DFT results

1. low-density a-InGaZnO4 model with ρ = 5.24 g·cm⁻³, O atom (bonded to 2 Ga and 1 Zn; 3.17 Å from the defect) at interstitial H (charge +1; as a hydroxyl; nearest metals In at 2.6 Å, Zn at 2.7 Å, Zn at 2.7 Å, Zn at 2.7 Å and Ga at 3.3 Å): LAK on r2SCAN geometries (remark: such values missed their lab check; a learned potential made the glass) ¹⁷O NMR quadrupolar coupling parameter C_Q 4.44 MHz